Simulation summary

At the r²SCAN level, chalcopyrite CuBSe2 (remark: without LO-TO splitting) shows a top zone-centre optical mode of 579 cm⁻¹.

At the r²SCAN level, VSnHf2O8 [Cmm2, #35] (remark: without LO-TO splitting) shows a top zone-centre optical mode of 800 cm⁻¹.

At the LDA level, YSi2 [P6/mmm, #191] (+1.2% uniaxial strain along [1-100]) (remark: without LO-TO splitting) shows a top zone-centre optical mode of 437 cm⁻¹.

At the HSE level, TaZrMn4 [F-43m] (remark: doubtful; without LO-TO splitting) shows a top zone-centre optical mode of 358 cm⁻¹.